First-principles data

According to r²SCAN, an In atom (bonded to 5 O; 3.57 Å from the defect) at an O vacancy holding one H (charge +1; as H on metal; the missing O was bonded to 2 In and 2 Zn; nearest metals In at 2.2 Å, Zn at 2.3 Å, Zn at 3.2 Å, In at 3.3 Å and Ga at 3.5 Å) in reduced-density amorphous InGaZnO<sub>4</sub> (ρ = 5.24 g cm⁻³) (remark: not checked against measurements; a learned potential made the glass; includes a lasting rearrangement of the glass; without the cell's charged background, about 0.2 eV higher per unit of positive charge; with the core hole its sign may differ) has an initial-state chemical shift of the In 1s binding energy from its mean in the defect-free film of 0.03 eV and an In 1s BE shift (initial state only, same atom, defective minus pristine) of 0.19 eV.